Compound & Space group & Case & Theory & Remark & Surface energy [J/m2] \\
\hline
Ca₃Ni₈ScO₁₆ & Pm & (001) facet & r²SCAN & - & 1.46 \\
BaPd₄Sb₃ & Cmcm & (010) facet & r²SCAN & - & 0.50 \\
GaAl₄As₅ & I4̄ & (310) facet & r²SCAN & - & 1.01 \\
BeZnSn₂As₄ & I4̄ & (110) facet & r²SCAN & - & 0.74 \\
(NO)(PF6) & Cm & (100) surface & r²SCAN+rVV10 & - & 0.24 \\
1T'''-MoS₂ & - & (21̄1̄3) facet & r²SCAN+rVV10 & - & 0.51 \\
La₂SiP₂O₂ & Ibam & (411) facet & r²SCAN & - & 0.71 \\
Cs₂Mg₂(SO₄)₃ & P2₁3 & (110) facet & r²SCAN & perhaps lowered by a distortion & 0.73 \\
La₃CdRh₄O₁₄ & C2 & (001) facet & r²SCAN & - & 1.01 \\
epsilon-Cu₃Sn & Pmmn & (201) facet & r²SCAN & - & 0.94 \\
TiCuAl4 & I4/mmm & (114) surface & PBEsol & - & 1.35 \\
CaPtSi & P2₁3 & (210) facet & r²SCAN & - & 1.23 \\